* BiTaO4 [Pnna]: r²SCAN (on a learned potential's structures, which DFT didn't relax again where its forces were small, with any size correction from that potential's own relaxations) diffusion barrier of interstitial copper along the most favourable path 0.675 eV